Computed values

BHCl2 adsorbed on Mo(110) by r2SCAN+rVV10//rev-vdW-DF2 (remark: the same calculation in rev-vdW-DF2 missed its lab check on binding energies) => ΔG$_{ads}$ (harmonic approximation, 200 °C, 10 Pa) -1.35 eV, ΔG$_{ads}$ (harmonic approximation, 300 °C, 10 Pa) -1.09 eV, ΔG$_{ads}$ (harmonic approximation, 400 °C, 10 Pa) -0.83 eV
Al(Me-amd)(CH3)2 adsorbed on Ru(10-15), Me-amd: N,N'-dimethylacetamidinate by rev-vdW-DF2 (remark: this method missed its lab check on binding energies; some starts fell apart, so it may be short-lived) => ΔG$_{ads}$ (harmonic approximation, 200 °C, 10 Pa) -1.37 eV, ΔG$_{ads}$ (harmonic approximation, 300 °C, 10 Pa) -1.02 eV, ΔG$_{ads}$ (harmonic approximation, 400 °C, 10 Pa) -0.67 eV
NiCp2 adsorbed on Si-terminated NiSi2(111) by r2SCAN+rVV10//rev-vdW-DF2 (remark: the same calculation in rev-vdW-DF2 missed its lab check on binding energies) => ΔG$_{ads}$ (harmonic approximation, 200 °C, 10 Pa) 0.44 eV, ΔG$_{ads}$ (harmonic approximation, 300 °C, 10 Pa) 0.74 eV, ΔG$_{ads}$ (harmonic approximation, 400 °C, 10 Pa) 1.04 eV
SiO adsorbed on Al/Sc-terminated Al3Sc(111) by rev-vdW-DF2 (remark: this method missed its lab check on binding energies) => ΔG$_{ads}$ (harmonic approximation, 200 °C, 10 Pa) -1.41 eV, ΔG$_{ads}$ (harmonic approximation, 300 °C, 10 Pa) -1.17 eV, ΔG$_{ads}$ (harmonic approximation, 400 °C, 10 Pa) -0.93 eV
CH3CCH adsorbed on Si-terminated tetragonal MoSi2(112) by optB88-vdW//rev-vdW-DF2 (remark: the same calculation in rev-vdW-DF2 missed its lab check on binding energies) => ΔG$_{ads}$ (harmonic approximation, 200 °C, 10 Pa) -0.74 eV, ΔG$_{ads}$ (harmonic approximation, 300 °C, 10 Pa) -0.46 eV, ΔG$_{ads}$ (harmonic approximation, 400 °C, 10 Pa) -0.18 eV
CH2NH adsorbed on Si-terminated Mo3Si(110) by r2SCAN+rVV10//rev-vdW-DF2 (remark: the same calculation in rev-vdW-DF2 missed its lab check on binding energies) => ΔG$_{ads}$ (harmonic approximation, 200 °C, 10 Pa) -0.41 eV, ΔG$_{ads}$ (harmonic approximation, 300 °C, 10 Pa) -0.14 eV, ΔG$_{ads}$ (harmonic approximation, 400 °C, 10 Pa) 0.13 eV
surface-bound SiFI3 on PtSi (011) in the b < a < c axis setting, Si-terminated by optB88-vdW//rev-vdW-DF2 (remark: the same calculation in rev-vdW-DF2 missed its lab check on binding energies; a pose with a barely broken bond is lower; some starts fell apart, so it may be short-lived) => ΔG$_{ads}$ (harmonic approximation, 200 °C, 10 Pa) 0.58 eV, ΔG$_{ads}$ (harmonic approximation, 300 °C, 10 Pa) 0.85 eV, ΔG$_{ads}$ (harmonic approximation, 400 °C, 10 Pa) 1.11 eV
CH$_{3}$NH$_{2}$/C49-TiSi$_{2}$(021) (Si-terminated, a < c < b) by rev-vdW-DF2 (remark: this method missed its lab check on binding energies) => ΔG$_{ads}$ (harmonic approximation, 200 °C, 10 Pa) 0.23 eV, ΔG$_{ads}$ (harmonic approximation, 300 °C, 10 Pa) 0.47 eV, ΔG$_{ads}$ (harmonic approximation, 400 °C, 10 Pa) 0.71 eV
Ir(111) with adsorbed CH$_{2}$CHOH by optB88-vdW//rev-vdW-DF2 (remark: the same calculation in rev-vdW-DF2 missed its lab check on binding energies) => ΔG$_{ads}$ (harmonic approximation, 200 °C, 10 Pa) -0.07 eV, ΔG$_{ads}$ (harmonic approximation, 300 °C, 10 Pa) 0.22 eV, ΔG$_{ads}$ (harmonic approximation, 400 °C, 10 Pa) 0.50 eV
CH$_{3}$CHCH$_{2}$* on N/Ti-terminated TiN(100) by rev-vdW-DF2 (remark: this method missed its lab check on binding energies) => ΔG$_{ads}$ (harmonic approximation, 200 °C, 10 Pa) 0.68 eV, ΔG$_{ads}$ (harmonic approximation, 300 °C, 10 Pa) 0.92 eV, ΔG$_{ads}$ (harmonic approximation, 400 °C, 10 Pa) 1.16 eV
AlHBr$_{2}$* on Al-terminated Al$_{3}$Ti(110) by r2SCAN+rVV10//rev-vdW-DF2 (remark: the same calculation in rev-vdW-DF2 missed its lab check on binding energies) => ΔG$_{ads}$ (harmonic approximation, 200 °C, 10 Pa) -0.95 eV, ΔG$_{ads}$ (harmonic approximation, 300 °C, 10 Pa) -0.69 eV, ΔG$_{ads}$ (harmonic approximation, 400 °C, 10 Pa) -0.43 eV
cyclo[C(CH$_{2}$CH$_{3}$)CH$_{2}$CH$_{2}$CH$_{2}$CH]* on Co(0001) by rev-vdW-DF2 (remark: this method missed its lab check on binding energies) => ΔG$_{ads}$ (harmonic approximation, 200 °C, 10 Pa) 0.21 eV, ΔG$_{ads}$ (harmonic approximation, 300 °C, 10 Pa) 0.50 eV, ΔG$_{ads}$ (harmonic approximation, 400 °C, 10 Pa) 0.78 eV
Al(CH$_{3}$)$_{2}$Cl* on Al/Co-terminated CoAl(110) by rev-vdW-DF2 (remark: this method missed its lab check on binding energies; some starts fell apart, so it may be short-lived) => ΔG$_{ads}$ (harmonic approximation, 200 °C, 10 Pa) -0.23 eV, ΔG$_{ads}$ (harmonic approximation, 300 °C, 10 Pa) 0.03 eV, ΔG$_{ads}$ (harmonic approximation, 400 °C, 10 Pa) 0.29 eV
cyclo[C(CH2CH3)(SiCl3)CHCHCHCH] adsorbed on Ni-terminated δ-Ni2Si(100) (axes b < a < c) by optB88-vdW//rev-vdW-DF2 (remark: the same calculation in rev-vdW-DF2 missed its lab check on binding energies) => ΔG$_{ads}$ (harmonic approximation, 200 °C, 10 Pa) -0.47 eV, ΔG$_{ads}$ (harmonic approximation, 300 °C, 10 Pa) -0.16 eV, ΔG$_{ads}$ (harmonic approximation, 400 °C, 10 Pa) 0.15 eV
Al(CH3CH(CH2)CH3)2(iPr-amd) adsorbed on Al/Ni-terminated NiAl(110), iPr-amd: N,N'-diisopropylacetamidinate by r2SCAN+rVV10//rev-vdW-DF2 (remark: the same calculation in rev-vdW-DF2 missed its lab check on binding energies) => ΔG$_{ads}$ (harmonic approximation, 200 °C, 10 Pa) 0.31 eV, ΔG$_{ads}$ (harmonic approximation, 300 °C, 10 Pa) 0.61 eV, ΔG$_{ads}$ (harmonic approximation, 400 °C, 10 Pa) 0.91 eV
SiBr3I adsorbed on Si-terminated NbSi2(10-12) by optB88-vdW//rev-vdW-DF2 (remark: the same calculation in rev-vdW-DF2 missed its lab check on binding energies) => ΔG$_{ads}$ (harmonic approximation, 200 °C, 10 Pa) 0.58 eV, ΔG$_{ads}$ (harmonic approximation, 300 °C, 10 Pa) 0.84 eV, ΔG$_{ads}$ (harmonic approximation, 400 °C, 10 Pa) 1.10 eV